## amorphous InGaZnO4 of low density (4.75 g/cm³), In atom (with a share of the trapped electrons; neighbours O at 2.13 and 2.42 Å; nearest metal Zn at 3.34 Å; 2.55 Å from the defect) at interstitial H (charge -1; as a hydroxyl; nearest metals Zn at 2.4 Å, In at 2.6 Å, In at 2.6 Å, In at 2.9 Å and Zn at 3.2 Å)
HSE06 ΔSCF on r2SCAN geometries results
remark: not checked against measurements; a learned potential made the glass; it may ionize in a larger cell; metals trap two of the electrons, and in HSE06 such forms are almost never as stable as charge +1; without the cell's charged background, about 0.2 eV higher per unit of positive charge
ΔBE(In 3d) relative to the In mean in the defect-free film: -0.66 eV

## α-cristobalite SiO2(101) with 4.9 single silanols per nm², etch step (*O)2Si(OH)2 + H2O(g) → (*O)Si(OH)3 + *OH (H2O breaking the Si-O back bond; once the site has reacted with 1 H2O), 1.63 nm² cell
transition-state theory on r2SCAN+rVV10 results
remark: this method missed its lab check on barriers; a higher saddle may lie on the way
log10 of the reaction rate per free site in s⁻¹ from the gas phase at 1 Torr and 250 °C: -4.8
log10 of the reaction rate per free site in s⁻¹ from the gas phase at 1 Torr and 600 °C: -2.3
log10 of the rate constant in s⁻¹ for passage from the adsorbed state through the TS at 25 °C: -10.3
log10 of the rate constant in s⁻¹ for passage from the adsorbed state through the TS at 250 °C: -0.8
log10 of the rate constant in s⁻¹ for passage from the adsorbed state through the TS at 600 °C: 4.2

## reaction Ir(C2H4)2(acac)(g) + 3 (CH3)2NNH2(g) → Ir(s) + 3 CH3NCH2(g) + 2 C2H4(g) + 3 HCN(g) + 2 CO(g) + 13/2 H2(g), acac: acetylacetonate
optB88-vdW//rev-vdW-DF2 results
remark: this method missed its lab check, putting depositions too far uphill
electronic reaction energy ΔE_r: 7.95 eV
Δ_rG at 200 °C, p_i = 1 bar for every gas: -2.78 eV
Δ_rG at 300 °C, p_i = 1 bar for every gas: -4.60 eV
Δ_rG at 400 °C, p_i = 1 bar for every gas: -6.43 eV

## Ge dangling bond (backed by two Ge and one O) with P in place of the Ge near the interface of SiO2 on Ge(001), depth in Ge = 0.6 Å, relative to interface 1
r2SCAN results
remark: one site in one model; shallow levels aren't counted
charge state stable for all Fermi levels in the Ge band gap: 0.00 e

## monoclinic HfO2, interstitial Au, charge 0, spin 1/2, about C1 symmetry, nucleus: O with 4 Hf at 2.06 to 2.46 Å and 1 Au at 2.35 Å, 2.35 Å from the atom with the most spin
HSE06 results
remark: this charge is never the stable one
a_iso(¹⁷O): -63.1 MHz
anisotropic ¹⁷O hyperfine coupling constant b (A∥ = a + 2b): -12.3 MHz
electric quadrupole interaction constant eQV_zz/h of O-17: -1.35 MHz
asymmetry parameter of the electric-field-gradient (EFG) tensor: 0.88
Voronoi spin population of the atom: 0.084 electrons
site-projected net spin of s character (PAW sphere): 0.007 electrons

## MoHO2F + H → MoO2F + H2 reaction with all species adsorbed on Mo(110)
rev-vdW-DF2 results
remark: this method missed its lab check; only an estimate, as no saddle converged
E_TS − E_IS, with the reactants adsorbed separately as the initial state: 1.61 eV

## SiH2 adsorbed on the Ru(10-15) surface
RPBE//rev-vdW-DF2 results
remark: the same calculation in rev-vdW-DF2 missed its lab check; some starts fell apart, so it may be short-lived
formation energy w.r.t. SiH4(g) + H2(g): -1.61 eV

## H-terminated Si(100)-(2×1) (one H per dimer atom), loss peak (mostly the Si-H stretch of SiH bonded to three Si) in the infrared difference spectrum (after less before, reacting groups only, field normal to the surface, 20 cm-1 line width) of the step Si-H* + HfCl4 → Si-HfCl3* + HCl, cell area 1.2 nm²
r2SCAN+rVV10 results
remark: not checked against measurements; this method's intensities are noisy on Si and Ge, and weak ones by twofold or more; the product may have lower forms
equivalent single-line IR intensity of the bleach (peak-height basis, per cell): 17 km/mol